## Au9Co2Mn (P4/mmm)
PBEsol+SOC results
net magnetic moment: 0.64 μB per atom

## Al2C2CrZr3 (P-3m1), on the lattice of Zr3NbAl2C2
DFT-PBEsol results
net magnetic moment: 0.02 μB per atom